Simulation summary

CuMnTe2 [P-4m2], neutral Mn-on-Te antisite, 32-atom cell by DFT-PBEsol → DOS within ~0.4 eV of E_F 0.500 states/eV per atom, spin polarization around the Fermi energy 40.33 %, cell spin magnetic moment 38.37 μB, maximum site-projected spin moment 4.213 μB
hexagonal VCo3Ni3 [P6_3/m], (10-10)-oriented surface, slab thickness = 11.4 Å by r2SCAN+rVV10 (remark: doubtful: it includes the strain energy of another functional's geometry) → E_surf 3.20 J/m2